Computed values

N_ad on free-standing ML GaS | r2SCAN+rVV10 (remark: the same atoms are lower as another defect; not checked against measurements) | binding energy of the free neutral atom to the sheet (positive if bound): 1.32 eV
an adatom of vanadium on free-standing monolayer 2H-MoS2 | r2SCAN+rVV10 (remark: not checked against measurements) | binding energy of the free neutral atom to the sheet (positive if bound): 2.45 eV
H interstitial within a freestanding 1T-ZrSe₂ monolayer | HSE06 hybrid DFT (remark: depends on the cell's size; the same atoms are lower as another defect; not checked against measurements) | binding energy of the free neutral atom to the sheet (positive if bound): 0.70 eV
interstitial Zr inside the layer in free-standing monolayer ZrNCl (β) | HSE06 hybrid DFT (remark: the same atoms are lower as another defect; not checked against measurements) | binding energy of the free neutral atom to the sheet (positive if bound): 1.88 eV